Calculated properties

La5Ni5Cu2 in C2/m, monoclinic by DFT (r2SCAN) → unscreened Drude plasma energy 2.70 eV, lowest bare plasma energy over all polarisations 2.19 eV, ħω of the lowest plasmon 11.37 eV, plasmonic quality factor −ε_1/ε_2 at 633 nm 0.12, solar-weighted absorptance of an optically thick sample 40 %, light transmittance τ_v of a 10 nm layer 22 %
CaGa2Al6 in P4/mmm, tetragonal by DFT (r2SCAN) → unscreened Drude plasma energy 6.75 eV, lowest bare plasma energy over all polarisations 4.40 eV, ħω of the lowest plasmon 14.55 eV, plasmonic quality factor −ε_1/ε_2 at 633 nm 0.42, solar-weighted absorptance of an optically thick sample 24 %, light transmittance τ_v of a 10 nm layer 9 %
LaYZnIn in F-43m, cubic by DFT (r2SCAN) → unscreened Drude plasma energy 3.22 eV, ħω of the lowest plasmon 11.93 eV, solar-weighted absorptance of an optically thick sample 43 %, light transmittance τ_v of a 10 nm layer 20 %, mean interband ε″ (800–2500 nm) 30
SrCa3Ga2 in Pmc21 by DFT (r2SCAN) → unscreened Drude plasma energy 1.70 eV, lowest bare plasma energy over all polarisations 1.18 eV, ħω of the lowest plasmon 10.66 eV, plasmonic quality factor −ε_1/ε_2 at 633 nm 0.18, solar-weighted absorptance of an optically thick sample 46 %, light transmittance τ_v of a 10 nm layer 30 %
Ni2VAl in Fm-3m, cubic by DFT (r2SCAN) → unscreened Drude plasma energy 3.56 eV, ħω of the lowest plasmon 4.86 eV, width of the transparent window on the high-energy side of the plasmon 0.00 eV, solar-weighted absorptance of an optically thick sample 45 %, light transmittance τ_v of a 10 nm layer 15 %, mean interband ε″ (800–2500 nm) 31
Au4Al2Sn in R-3m, rhombohedral by DFT (r2SCAN) → unscreened Drude plasma energy 6.00 eV, lowest bare plasma energy over all polarisations 4.46 eV, ħω of the lowest plasmon 12.09 eV, plasmonic quality factor −ε_1/ε_2 at 633 nm 0.99, solar-weighted absorptance of an optically thick sample 22 %, light transmittance τ_v of a 10 nm layer 16 %
Mn4InGeC2 in P-6m2, hexagonal by DFT (r2SCAN) → unscreened Drude plasma energy 2.34 eV, lowest bare plasma energy over all polarisations 1.37 eV, ħω of the lowest plasmon 13.76 eV, solar-weighted absorptance of an optically thick sample 47 %, light transmittance τ_v of a 10 nm layer 19 %, width of the hyperbolic frequency range 0.00 eV
YTiGe in I4/mmm, tetragonal by DFT (r2SCAN) → unscreened Drude plasma energy 2.62 eV, lowest bare plasma energy over all polarisations 1.84 eV, ħω of the lowest plasmon 15.50 eV, solar-weighted absorptance of an optically thick sample 53 %, light transmittance τ_v of a 10 nm layer 26 %, width of the hyperbolic frequency range 0.00 eV
Ti3Pd5 in P4/mmm by DFT (r2SCAN) → unscreened Drude plasma energy 3.76 eV, lowest bare plasma energy over all polarisations 2.69 eV, ħω of the lowest plasmon 10.89 eV, solar-weighted absorptance of an optically thick sample 48 %, light transmittance τ_v of a 10 nm layer 20 %, width of the hyperbolic frequency range 0.00 eV
ScIn2F6 in P-1, triclinic by DFT (r2SCAN) → unscreened Drude plasma energy 2.93 eV, lowest bare plasma energy over all polarisations 0.26 eV, ħω of the lowest plasmon 3.07 eV, interband absorption onset energy 7.75 eV, width of the transparent window on the high-energy side of the plasmon 4.68 eV, solar-weighted absorptance of an optically thick sample 66 %
Sc2ZrS3 in P6_3/mmc, hexagonal by DFT (r2SCAN) → unscreened Drude plasma energy 2.68 eV, lowest bare plasma energy over all polarisations 1.92 eV, ħω of the lowest plasmon 19.89 eV, plasmonic quality factor −ε_1/ε_2 at 633 nm 0.89, solar-weighted absorptance of an optically thick sample 37 %, light transmittance τ_v of a 10 nm layer 46 %
Nb14MoSn in P4/mmm, tetragonal by DFT (r2SCAN) → unscreened Drude plasma energy 5.16 eV, lowest bare plasma energy over all polarisations 5.10 eV, ħω of the lowest plasmon 11.26 eV, plasmonic quality factor −ε_1/ε_2 at 633 nm 0.37, solar-weighted absorptance of an optically thick sample 33 %, light transmittance τ_v of a 10 nm layer 21 %
Ti5N3H2 in R-3m by DFT (r2SCAN) → unscreened Drude plasma energy 2.88 eV, lowest bare plasma energy over all polarisations 2.73 eV, ħω of the lowest plasmon 4.45 eV, width of the transparent window on the high-energy side of the plasmon 0.00 eV, plasmonic quality factor −ε_1/ε_2 at 633 nm 0.14, solar-weighted absorptance of an optically thick sample 39 %
Sc3InO in Cmcm, orthorhombic by DFT (r2SCAN) → unscreened Drude plasma energy 1.70 eV, lowest bare plasma energy over all polarisations 1.42 eV, ħω of the lowest plasmon 12.93 eV, solar-weighted absorptance of an optically thick sample 49 %, light transmittance τ_v of a 10 nm layer 26 %, width of the hyperbolic frequency range 0.00 eV
Ca2PtAlO6 in P2_1/c, monoclinic by DFT (r2SCAN) → unscreened Drude plasma energy 1.80 eV, ħω of the lowest plasmon 1.06 eV, width of the transparent window on the high-energy side of the plasmon 0.19 eV, solar-weighted absorptance of an optically thick sample 78 %, light transmittance τ_v of a 10 nm layer 92 %, width of the hyperbolic frequency range 0.00 eV
YTi2Si4 in Immm, orthorhombic by DFT (r2SCAN) → unscreened Drude plasma energy 3.25 eV, lowest bare plasma energy over all polarisations 2.85 eV, ħω of the lowest plasmon 17.39 eV, plasmonic quality factor −ε_1/ε_2 at 633 nm 0.07, solar-weighted absorptance of an optically thick sample 45 %, light transmittance τ_v of a 10 nm layer 28 %